KBa2BiO5 in Immm, no. 71, nitrogen replacing oxygen (next to 1 Bi), 1 in 20 by vdW-DF-C09 -> net spin magnetization integrated over the cell 1 μ_B, max. atomic spin moment ms 0.856 μ_B
Ti6VSb2 in P-62m, no. 189, neutral vanadium-on-antimony antisite defect, 27-atom cell, from the pure elements by r2SCAN+SOC (remark: doubtful: it includes the strain energy of another functional's geometry) -> energy of formation 2.63 eV
Zr2CoGa3, (10-10) film, about 9 Å thick (on the ordered crystal's own axes) by LDA -> N(E) within ~0.2 eV of EF 0.909 states/eV per atom
K2CdSnS4 in C2, no. 5, iodine replacing sulfur (site 2 of 2), 4.17% I by PBEsol -> net spin magnetization integrated over the cell 1 μ_B, max. atomic spin moment ms 0.176 μ_B